r2SCAN+D4 predicts that ordered Ga0.75Al0.25Te0.25Se0.75 (Cm, #8) has an E_f of -0.65 eV per atom.

DFT-r2SCAN gives NbW2 (I4/mmm, #139) a ρ of 15.44 g/cm³, a decomposition energy (negative if stable) of 1 meV/atom, an E_coh of 7.52 eV per atom and a D(EF) of 0.36 per eV per atom.

Boltzmann equation in r2SCAN predicts that alpha-sodium metaaluminate (temperature: 300, grain: 20) has a r2SCAN BTE lattice thermal conductivity at 300 K, averaged over x, y and z of 22.98 W/m-K, a smallest eigenvalue of the κL tensor at 300 K (r2SCAN-BTE) of 13.26 W/m-K, a κL,max/κL,min at 300 K (r2SCAN, BTE) of 2.10, an average phonon linewidth-to-frequency ratio at 300 K from the Boltzmann transport equation with r2SCAN of 1.06 %, an off-diagonal share of the lattice thermal conductivity at 300 K from r2SCAN Boltzmann transport of 1.03 % and a mean phonon thermal conductivity κph at 300 K and 20 nm grain size calculated with the r2SCAN functional of 11.7 W/m-K.

DFT-r2SCAN gives AuInNb8 (Cmmm, #65) an E_f of -0.02 eV per atom.

DFT-r2SCAN predicts that H2LiPd (P4/mmm, #123) has a ρ of 6.13 g/cm³, an E_coh of 2.94 eV per atom and a D(EF) of 0.185 per eV per atom.

DFT-r2SCAN predicts that rutile ZnF2 (P42/mnm) (temperature: 300) has a phonon thermal conductivity along the c axis at 300 K from r2SCAN Boltzmann transport calculations of 9.28 W/m-K.

DFT-r2SCAN gives KS3Y2 (P-3m1, #164) a shear modulus G of 38 GPa and a Young modulus of 93 GPa.

isotropic Eliashberg theory in PBEsol gives Ni3ZnN (Pm-3m) a superconducting Tc within the isotropic approximation to Eliashberg theory of 11.2 K. As measured, Ni3ZnN (Pm-3m) has a superconducting temperature of 3 K (cubic anti-perovskite).